Simulation summary

When the (100) face of defect chalcopyrite Ga2CdTe4 is calculated with r²SCAN+rVV10, the surface energy is 0.5 J/m2.
We ran r²SCAN+rVV10 on the (130) face of AuBa2P (Cmcm) and found that its surface energy is 0.6 J/m2.
When the (10-10) face of Mn2AgLaSr3O9 (P321) is calculated with r²SCAN+U, the surface energy is 1.3 J/m2.
When the (100) surface of NbVO5 (P4) is calculated with r²SCAN+rVV10, the surface energy is 0.9 J/m2.
When the (001) face of Ge2Sb2S7 (Fdd2) is calculated with DFT (r2SCAN), the surface energy is 0.2 J/m2.
When the (103) surface of Zr2Rh2GeTe (P-4m2) is calculated with DFT (PBEsol) (remark: may be polar), the surface energy is 1.8 J/m2.
We ran DFT (r2SCAN) on the (21-1) surface of Cs9Sc(BO3)4 (C2) and found that its surface energy is 0.2 J/m2.
When the (310) face of Ti2Zr (C2/m) is calculated with DFT (r2SCAN), the surface energy is 1.9 J/m2.